PtNO2F6 in Cmmm, at 4.5 GPa by HSE06+D3(BJ) => largest atomic spin magnetic moment 0.489 Bohr magnetons
Sc3Pd2Cu in P4/mmm by PET-OMat-S (machine-learned potential) => lowest optical phonon frequency at Γ (imaginary shown as negative) 78.36 cm-1
PdTl2Cl3Br in Amm2, #38, +1.6% uniaxial strain along [001] by r2SCAN => a-axis length 4.210 angstrom, unit-cell edge length b 10.42 angstrom, lattice parameter c 10.22 angstrom, ρ 5.196 g/cm3, average nearest-neighbor distance 2.617 angstrom, distance from chlorine to the closest atom in its first coordination shell 2.318 angstrom
TiNiAs in P63/mmc by HSE06 => density of electronic states g(E) within roughly 0.2 eV on either side of the Fermi level 0.304 states/eV per atom
Pd2NiTi in F222, #22 by RPA@r2SCAN => ΔE_mix vs. I4/mmm TiPd3 and I4/mmm TiNi3 5.430 meV/atom
Mo2InGaO6 in Pm by HSE12s => volume 13.1 Å^3/atom
MoIr3 in P63/mmc by HSE06 => theoretical E_gap 0.00 eV
tetragonal CdAg2I4 in I-42m, #121 by HSE06 => volume 40.0 Å^3/atom